Compound, Space group, Method, ΔEf [eV atom⁻¹]
Fe3O5, #63, r2SCAN+U, -1.51
Ti5Si3C, #193, r²SCAN, -0.87
WAs2, #12, r²SCAN, -0.07
Li3GaP2, #72, GGA-PBE, -0.64